Computed values

strontium tin titanium oxide (Sr₃SnTiO₇) [I4mm, tetragonal] by DFT-PBEsol => volume 13.5 Å³/atom
Ce2SnSiO8 [I-4m2], -2% biaxial strain in the (110) plane by PBE0 => calculated band gap 3.74 eV
ordered CdS₀.₅Se₀.₅ [Cm, monoclinic] by Stillinger-Weber (force field) => volume 26.2 Å³/atom
cobalt nickel silicide (Co₃Ni₂Si₁₀) [C2/m, monoclinic] by GFN1-xTB (tight binding) => shear modulus (Hill average) 34.53 GPa, Young's modulus (Hill average) 95.42 GPa, Poisson's ratio (Hill average) 0.382, longitudinal speed of sound in a polycrystal 6.314 km/s, transverse speed of sound in a polycrystal 2.762 km/s, elastic Debye temperature 384.7 K